gas-phase oxidative addition Rh(C2H4)(acac) + NH3 → RhH(C2H4)(acac)(NH2), acac: acetylacetonate by r2SCAN-D4//ωB97X-D3(BJ) (remark: the same calculation in ωB97M-V missed its lab check on transition metals' reaction enthalpies) => ΔH_rxn at 298 K -53.9 kJ mol⁻¹
free-standing h-BN monolayer with one B vacancy, the 3 atoms bordering it swapped for O, plus one Sb adatom, where the atom settles on the sheet by r2SCAN+rVV10 => Bader charge of Sb 0.03 e, Hirshfeld spin population of Sb, N↑ − N↓ 2.84 μB, net spin moment 3 μB, minimum Sb–O distance 3.62 Å
aqueous-phase scission of the silicon–oxygen bond in Si(OSiH3)2(OH)-OSiH3 (a molecular model for SiO2) by the H2PO4⁻ ion, associative pathway, 3 additional explicit waters, etchant concentration 1 mol/L by PBE0-D3(BJ)/SMD//B3LYP-D4 (remark: this method missed its lab check; the change with temperature is unreliable) => log10 of the reaction rate per bond in 1/s from the Eyring equation at 80 °C with 1 M etchant 2.8, log10 of the reaction rate per bond in 1/s from the Eyring equation at 160 °C with 1 M etchant 2.6
oxidative addition reaction Ir(acac)(g) + CH3CH2I(g) → Ir(C2H5)(acac)I(g), acac: acetylacetonate by ωB97M-V//ωB97X-D3(BJ) (remark: this method missed its lab check on transition metals' reaction enthalpies) => ΔH_rxn at 298 K -348.5 kJ mol⁻¹, Gibbs free energy change for the reaction at 100 °C and 1 bar -279.4 kJ mol⁻¹, Gibbs free energy change for the reaction at 200 °C and 1 bar -260.2 kJ mol⁻¹, Gibbs free energy change for the reaction at 300 °C and 1 bar -241.1 kJ mol⁻¹, Gibbs free energy change for the reaction at 400 °C and 1 bar -222.1 kJ mol⁻¹
gas-phase reaction SiF(CH3)3 → SiF(CH2)(CH3) + CH4 by optB88-vdW//PBE0-D3(BJ) (remark: the same calculation in ωB97M-V missed its lab check on main-group barriers) => activation enthalpy at 298 K (one step) 344.3 kJ mol⁻¹
monoclinic HfO2, Au interstitial, charge 0, spin 1/2, about C1 symmetry, nucleus: O with 4 Hf at 2.13 to 2.33 Å, 2.95 Å from the atom with the most spin by DFT-HSE06 (remark: this charge is never the stable one; the sign means little, as η is near 1) => oxygen-17 quadrupole coupling constant (QCC) 0.33 MHz, ηQ 0.92
reaction Mo(C6H6)(CO)3* → Mo(cyclo[CCHCHCHCHCH])(CO)3* + H* on Mo(110) precovered with 11.4 O per nm², cell cross-section 1.75 nm^2 by RPBE//rev-vdW-DF2 (remark: the layer has a lower arrangement that the search missed; the layer rearranges into a higher form than its reference, and a lower one may exist) => Ea,rev (from separately adsorbed products) 1.93 eV, apparent activation barrier, referenced to the gas-phase reactant 3.16 eV
amorphous SiO2 film surface with an areal OH density of 4.1/nm², reaction O-[C3H9Si]* + Ru(EtCp)2 → O-Ru(EtCp)* + [C3H9Si]EtCp (Ru(EtCp)2 = bis(ethylcyclopentadienyl)ruthenium) at a full inhibitor layer of hexamethyldisilazane (bound by SiMe3(NHSiMe3) + H* → SiC3H9* + SiC3H11N; 2.8 per nm²), less one molecule per cell,, 1.45 nm² periodic slab, gas held at 10 Pa by transition-state theory on optB88-vdW//r2SCAN+rVV10 (remark: not checked against measurements; a higher saddle may lie on the way; from a constrained structure, not a true saddle; one patch of a glass that a learned potential made; the separated products may be too high; the slab has a lower form; with estimated vibrations) => log10(r_net / s⁻¹) per site at 150 °C, competing reactions neglected -37.2, log10(r_net / s⁻¹) per site at 250 °C, competing reactions neglected -30.7, log10(r_net / s⁻¹) per site at 350 °C, competing reactions neglected -26.3
pair of neutral Cl and Pb atoms in vacuum, unrestricted formalism, lowest electronic state obtained by scalar-relativistic r2SCAN => net number of unpaired electrons at 0.7 Å 1, net number of unpaired electrons at 0.8 Å 1, net number of unpaired electrons at 0.9 Å 1, net number of unpaired electrons at 1 Å 1, net number of unpaired electrons at 1.1 Å 1, net number of unpaired electrons at 1.2 Å 1
amorphous mixed oxide of indium, gallium and zinc in the atomic proportions 1:2:1, Ga atom (bonded to 5 O; 3.40 Å from the defect) at an O vacancy (charge +2; the missing O was bonded to 1 In and 2 Ga; nearest metals In at 1.8 Å, Ga at 2.1 Å, Ga at 2.9 Å, Zn at 3.2 Å and Ga at 3.3 Å) by LAK on r2SCAN geometries (remark: such values missed their lab check; a learned potential made the glass) => gallium-71 quadrupolar coupling C_Q 10.2 MHz
ordered Hf0.5Zr0.5O2 (space group Pc, monoclinic), Y incorporated on the Hf sublattice, net magnetization 2 μB (q = +1), 1 μB (q = 0), metastable geometry for q = 0 by r2SCAN + one-dimensional multiphonon theory with HSE06 coupling (remark: the same atoms are lower as another defect; one charge would lose its carrier to a band; the host also self-traps holes; from an extrapolated curve; near or past the s-wave limit, so it only shows fast capture; such values missed their lab check badly, and real capture can be far faster) => hole capture cross-section σp at room temperature via direct multiphonon emission, defect charge q = 0 before capture 2.1e-17 cm²
amorphous InZnO_x (In/Zn = 1/1), O atom (bonded to 3 In and 1 Zn; 3.22 Å from the defect) at an O vacancy (charge +2; the missing O was bonded to 3 In and 1 Zn; nearest metals Zn at 2.1 Å, In at 2.4 Å, In at 2.6 Å, In at 2.7 Å and Zn at 2.8 Å) by HSE06 on r2SCAN geometries (remark: such values missed their lab check; a learned potential made the glass) => nuclear quadrupole coupling constant C_Q of ¹⁷O -2.27 MHz
In2O3 (amorphous), O atom (bonded to 4 In; 2.98 Å from the defect) (the higher in coupling of 2 such) at an O vacancy holding one H (charge +1; as H on metal; the missing O was bonded to 3 In; nearest metals In at 2.3 Å, In at 2.7 Å, In at 2.8 Å, In at 2.8 Å and In at 3.6 Å) by DFT-r2SCAN (remark: such values missed their lab check; a learned potential made the glass) => nuclear quadrupole coupling constant C_Q of ¹⁷O 2.79 MHz, asymmetry parameter η of the electric field gradient tensor 0.64
W-site Ru in amorphous Ni55W45, site average by DFT-r2SCAN (remark: not checked against measurements; a learned potential made the glass; only 1 site gave a value) => substitution energy relative to bulk Ru and bulk W 0.08 eV
aqueous cleavage of the Al-N bond of [Al(OH)3-NH2]⁻ (a cluster model of AlN in an alkali) by water, model with 3 extra explicit waters, bond hydrolysis in pure water by ωB97M-V/SMD//B3LYP-D4 (remark: this method missed its lab check; the metal has fewer neighbors than in many solids, so may react far more easily than its film; the metal may hold too few waters; ωB97M-V's barriers on metals are below measured ones) => Δ‡G at 25 °C (greatest increase from the reactants or any preceding local minimum) 5.9 kJ mol⁻¹, log10 of the Eyring rate constant per bond (s⁻¹) in pure water at 25 °C 11.8
amorphous In-Ga-Zn oxide (In:Ga:Zn = 2:1:2), O atom (bonded to 2 In and 1 Ga at 1.82 to 2.11 Å), defect-free, quenched sample 2 by HSE06 on r2SCAN geometries (remark: such values missed their lab check; a learned potential made the glass) => nuclear quadrupole coupling constant C_Q of ¹⁷O 5.24 MHz